First-principles data

revPBE predicts that the (112̄0) face of YKS₂ (space group No. 166) (6.1-Å-thick slab) (remark: doubtful: it includes the strain energy of another functional's geometry) has a surface energy of 0.6 J/m².

r²SCAN+rVV10 gives the (11-20) surface of In3GaN3As (space group P3m1) (3.6 Å film) an ionization potential of 5.6 eV.